Calculations on a neutral beryllium interstitial in beryllium vanadium oxide BeV2O6 in No. 5 (36-atom cell, chemical potentials of the pure elements) with r2SCAN+D3(BJ)-ATM (remark: doubtful: it includes the strain energy of another functional's geometry) yield an E_f of -3.45 eV.
With DFT-HSE06, we obtain for a neutral C interstitial in Hf2Zr2Al3 in Cmmm (28-atom cell, from the pure elements) (remark: doubtful: it includes the strain energy of another functional's geometry) an E_f of 1.41 eV.
With BEEF-vdW, we obtain for the neutral argon interstitial in strontium copper oxide SrCu3O4 in No. 123 (32-atom cell, chemical potentials of the pure elements) (remark: doubtful: it includes the strain energy of another functional's geometry) an E_f of 3.09 eV.
With MACE-MPA-0 (machine-learned potential), we obtain for a neutral vacant strontium site in STO in No. 167 (40-atom cell, chemical potentials of the pure elements) an E_f of 7.71 eV.
Calculations on a neutral F interstitial in rock-salt InN in Fm-3m (32-atom cell, from the pure elements) with DFT-r2SCAN yield an E_f of 1.71 eV.
Calculations on a neutral rhodium-on-iron antisite in intermetallic FeRhNi2 in No. 123 (32-atom cell, chemical potentials of the pure elements) with DFT-PBEsol yield an E_f of 0.71 eV.
Calculations on a neutral calcium interstitial in intermetallic CaCoGa4 in No. 11 (24-atom cell, chemical potentials of the pure elements) with DFT-PBEsol yield an E_f of 1.64 eV.
Calculations on a neutral vacant magnesium site (site 1 of 2) in magnesium iridium copper oxide Mg2IrCuO6 in No. 146 (40-atom cell, chemical potentials of the pure elements) with rev-vdW-DF2 (remark: doubtful: it includes the strain energy of another functional's geometry) yield an E_f of 6.32 eV.